Computed values

WC predicts that a (110)-oriented cubic GaAuLi<sub>2</sub> surface (F-43m, no. 216) (6.5 Å thick film) has a work function φ of 3.7 eV.
LDA predicts that a (110)-oriented tetragonal PtIr<sub>4</sub> surface (I4/m, no. 87) (8.6 Å thick film) (remark: doubtful: it includes the strain energy of another functional's geometry) has an E<sub>surf</sub> of 3.8 J m-2.
LDA predicts that a sheet of monoclinic MoSTe (Cm, no. 8) (N = 2 layers) (remark: doubtful) has an ionization energy of 4.8 eV.
PBEsol gives ilmenite-type NbLiO<sub>3</sub> (R-3, no. 148) a theoretical E<sub>gap</sub> of 4.0 eV. Experimentally, NbLiO3 (R3c) has a band gap of 4.0 eV (approximate).
PBE predicts that orthorhombic SnSiGeC (Imm2, no. 44) has a volume per atom of 18 Å3/atom.
WC predicts that orthorhombic WTa (Cmmm, no. 65) has a density of electronic states g(E) within roughly 0.4 eV on either side of the Fermi level of 0.716 states/eV per atom.
PBEsol predicts that a neutral Se vacancy in a sheet of WSSe (36-atom cell) (remark: doubtful) has a conduction band minimum below the vacuum level of 4.5 eV.
r2SCAN gives orthorhombic CdMg<sub>2</sub>Se<sub>2</sub>S (Cmc2<sub>1</sub>, no. 36) a D<sub>calc</sub> of 3.761 g cm⁻³, an average nearest-neighbor distance of 2.504 Å, a cell parameter a of 12.54 Å, a unit-cell edge length b of 7.262 Å, a c-axis lattice parameter of 6.805 Å and an average distance between Cd and its 4 nearest neighbours of 2.610 Å.
PBE predicts that a hafnium dopant on a tantalum site (Hf<sub>Ta</sub>) (site 3 of 3) in orthorhombic VTa<sub>3</sub>O<sub>10</sub> (Amm2, no. 38) (1 out of 9) has a total magnetization of the cell of 1 μB and a largest local magnetic moment (spin contribution) of 0.262 μB.
PBEsol gives a (110) film of ZnSe (thickness ≈ 12 Å) a cell parameter a of 3.987 Å, a unit-cell edge length b of 5.638 Å, an average nearest-neighbor distance of 2.406 Å and a thickness d from the bottommost to the topmost atom of 10.33 Å.
PBE gives a neutral aluminum monovacancy (V<sub>Al</sub>) (site 3 of 5) in trigonal Al<sub>5</sub>BN<sub>4</sub>P<sub>2</sub> (P3m1, no. 156) (36-atom supercell) a density of electronic states g(E) within roughly 0.4 eV on either side of the Fermi level of 0.101 states/eV per atom.
LDA gives a (11-20)-oriented trigonal MnSiSb<sub>2</sub> surface (P3m1, no. 156) (4.0 Å thick film) an ionization energy of 4.8 eV.
PET-MAD-S 1.6+D3(BJ) (machine-learned potential) predicts that monoclinic GaIn<sub>2</sub>Al<sub>2</sub>As<sub>5</sub> (Pm, no. 6) has an E<sub>f</sub> of -0.5 eV atom⁻¹.
PBE+D3(BJ) predicts that a sheet of BiSbSeTe2 (C2/m) (2 layers) has a conduction band minimum below the vacuum level of 4.4 eV.
r2SCAN gives a cobalt dopant on an aluminum site (Co<sub>Al</sub>) in trigonal AlWN<sub>2</sub> (P3m1, no. 156) (25% Co-doped) a density of electronic states g(E) within roughly 0.4 eV on either side of the Fermi level of 0.453 states/eV per atom.
rev-vdW-DF2 predicts that a sheet of orthorhombic GeS (1L nanosheet) has an average nearest-neighbor distance of 2.415 Å, a thickness d from the bottommost to the topmost atom of 2.579 Å, a cell parameter a of 3.675 Å and a unit-cell edge length b of 4.323 Å.
LDA gives a neutral tungsten monovacancy (V<sub>W</sub>) in trigonal MoWS<sub>3</sub>Te (P3m1, no. 156) (relative to the pure elements, supercell of 24 atoms) (remark: doubtful: it includes the strain energy of another functional's geometry) a formation energy E<sub>f</sub> of 3.2 eV.
PBE predicts that hexagonal GaCu<sub>3</sub> (P6<sub>3</sub>/mmc, no. 194) has a cell parameter a of 5.258 Å and a c-axis lattice parameter of 4.251 Å.
PBE0@PBE gives the (11-20) surface of LiBC (P63/mmc) (5.5 Å film) a theoretical direct band gap of 1.990 eV.
r2SCAN gives a chlorine dopant on a sulfur site (Cl<sub>S</sub>) (site 2 of 2) in monoclinic Cd<sub>5</sub>S<sub>2</sub>SeTe<sub>2</sub> (Cm, no. 8) (1 out of 6) a cell parameter a of 7.670 Å, a unit-cell edge length b of 4.429 Å, a c-axis lattice parameter of 18.13 Å, a mean dopant–neighbour distance over the 4 closest atoms of 2.858 Å and a volume change per atom of 2.196 %.
PBE gives a (110)-oriented zinc-blende CdSe surface (F-43m, no. 216) (13.2 Å thick film) an E<sub>surf</sub> of 0.3 J m-2.
MACE-MPA-0 (machine-learned potential) gives Sr2HfZrO6 (C2/m) an E<sub>f</sub> of -3.5 eV atom⁻¹.
PW91 gives a (11-20)-oriented trigonal In<sub>2</sub>AgNiPd surface (P3m1, no. 156) (4.4 Å thick film) (remark: doubtful) a density of electronic states g(E) within roughly 0.2 eV on either side of the Fermi level of 0.624 states/eV per atom.
LDA predicts that a (001)-oriented wolframite-type NbInO<sub>4</sub> surface (5.1 Å thick film) has an E<sub>surf</sub> of 1.5 J m-2.